| compound | space group | case | theory | remark | result |
|---|---|---|---|---|---|
| Pd2SiGe | P2_1 | (001) surface, 16.1-Å-thick slab | DFT (PBE) | - | DOS within ~0.2 eV of EF 0.349 states/eV per atom |
| Ge4SSeTe2 | Pm | 2D sheet, 2L | rev-vdW-DF2 | doubtful | conduction band minimum below the vacuum level 4.4 eV |
| Ni2CuAl3 | Cmmm | (010) surface, 12.3-Å-thick slab | DFT (PBE) | - | DOS within ~0.2 eV of EF 0.365 states/eV per atom |
| PbBr2 | P6_3mc | 2D sheet, 1-layer slab | rVV10 | - | electron effective mass m* 0.32 m_0 |
| Ta2O5 | Cmmm | (010) surface, 13.1-Å-thick slab | vdW-DF-cx | - | ionization energy 5.5 eV |
| Nb3Au | Fm-3m | - | DFT (PBE) | - | calculated density 11.00 g/cm3; average nearest-neighbor distance 2.857 Å; a 6.598 Å; average distance between Nb and its 8 nearest neighbours 2.857 Å; average distance between Au and its 8 nearest neighbours 2.857 Å |
| NbVN2 | P3m1 | (11-20) surface, 9.3 Å film | DFT (PBE) | - | DOS within ~0.2 eV of EF 0.758 states/eV per atom |
| HfNb2VC4 | R3m | (11-20) surface, 7.9-Å-thick slab | r2SCAN meta-GGA | - | DOS within ~0.2 eV of EF 0.385 states/eV per atom |
| ZrSiC2 | R3m | hafnium on the zirconium site, 1/7 substitution | HSE06@PBE | - | computed largest energy gap near the Fermi level 1.944 eV; computed energy gap between occupied and unoccupied states 1.944 eV |
| Cd2AsPSe6 | R3 | - | PET-OMAD-S+D3(BJ) (machine-learned potential) | - | G_Hill 19.66 GPa; Young's modulus (Voigt–Reuss–Hill average) 50.15 GPa; maximum zone-centre vibrational frequency of the computational cell 424.0 cm-1; ΔE_mix vs. R-3 CdPSe3 and R-3 CdAsSe3 3.860 meV atom⁻¹; Poisson's ratio from the Hill-averaged bulk and shear moduli 0.275 |
| Si3CGe2 | I-4m2 | (100) surface, 5.4-Å-thick slab | DFT-LDA | doubtful: the cell's symmetry or starting geometry may have kept it from a lower structure | DOS within ~0.2 eV of EF 0.481 states/eV per atom |
| InGaO3 II | - | (10-10) surface, 8.6-Å-thick slab | DFT-LDA | - | conduction band minimum below the vacuum level 5.2 eV |